Formula  Symmetry  Theory  Remark  Magnetization M [μ_B/atom]
Si(CN2)2 (silicon dicarbodiimide)  P-4n2  r²SCAN  -  0.00
NaAl(CO3)(OH)2 (sodium aluminum hydroxycarbonate)  Imma  r²SCAN  -  0.00
CsSc24As20Te8  P3m1  r²SCAN  -  0.00
iron nickel silicide Fe2NiSi3  P212121  r²SCAN  -  0.00
Mg16Cd7SnSe8S16  P1  HSEsol  -  0.00
ThCoNiH2  P63/mmc  r²SCAN  -  0.00
CsCa4Nb5WO20  P-1  r²SCAN  -  0.00
Y2Zn4HfO4S5  P-4m2  r²SCAN  -  0.00
rhodium zirconium telluride Rh4Zr3Te4  P-43m  r²SCAN  -  0.00
K2MnAs2O6  P21  r2SCAN+U  -  0.00
Ru2GaAl  Fm-3m  r²SCAN  -  0.00
LiGeO2F  Pnma  r2SCAN+rVV10  -  0.00
LaB6 (lanthanum hexaboride)  Pm-3m  r²SCAN  -  0.00
sodium scandium chloride Na3ScCl6  R-3  r2SCAN+rVV10  -  0.00
Rh3IrIn4 intermetallic  Im-3m  r2SCAN+rVV10  -  0.00
lead hafnium sulfide PbHfS3  Pnma  HSEsol  -  0.00
magnesium copper cadmium phosphide Mg7Cu8CdP8  Pm  r²SCAN  -  0.00
lithium molybdenum nitride Li9MoN5  I-4  r²SCAN  -  0.00
iron gallium antimonide Fe4GaSb  P-62m  r²SCAN  -  1.70
LiBiMgMoO6  Pnma  r²SCAN  -  0.00
bismuth tin selenide BiSnSe3  P21/m  r2SCAN+rVV10  -  0.00
hafnium tantalum silicide HfTa3Si2  Cmmm  r²SCAN  -  0.00
Ta2MnCo3 intermetallic  P63/mmc  r²SCAN  -  0.00
Li12OsMo5O24  P1  HSE  the magnetic order is undecided  0.05